DFT results

When tetragonal Zr-Ti-Cu compound Zr2TiCu3 [P4/mmm] is calculated with SevenNet-l3i5 (machine-learned potential), the bulk modulus B0 is 121 GPa. We ran SevenNet-0 (machine-learned potential) on tetragonal Fe-Pt-Pd-Ni compound Fe2PtPdNi4 [P4/mmm] and found that its bulk modulus B0 is 130 GPa. When trigonal Cd5HgS5Te [P3m1] is calculated with Stillinger-Weber (force field), the bulk modulus B0 is 60 GPa. We ran SevenNet-0 (machine-learned potential) on tetragonal LaLuAl2O6 (lanthanum lutetium aluminum oxide) [P4/mmm] and found that its bulk modulus B0 is 198 GPa. We ran MEAM (force field) on monoclinic Fe-Mn compound Fe2Mn [C2/m] and found that its bulk modulus B0 is 148 GPa. When MoAl4 [I4/m] is calculated with PET-MAD-S 1.6 (machine-learned potential) (remark: doubtful: the cell is unstable against strain in DFT), the bulk modulus B0 is 120 GPa. We ran vdW-DF-C09 on tetragonal NaAlSiTe4 [I-4] and found that its bulk modulus B0 is 16 GPa. When monoclinic KLiTeBr4Cl2 [C2] is calculated with PBEsol, the bulk modulus B0 is 13 GPa. When tetragonal EuLi4P3 (europium lithium phosphide) [P4/mmm] is calculated with SevenNet-0 (machine-learned potential), the bulk modulus B0 is 45 GPa. When MgTi3Ru4 [R-3m] (on the lattice of MgTi3Fe4) is calculated with SevenNet-0 (machine-learned potential), the bulk modulus B0 is 320 GPa. We ran SevenNet-l3i5 (machine-learned potential) on monoclinic TaVSi3C5 [Cm] and found that its bulk modulus B0 is 188 GPa. We ran r2SCAN on tetragonal PbTa2O6 (lead tantalum oxide) [P4/mmm] and found that its bulk modulus B0 is 220 GPa.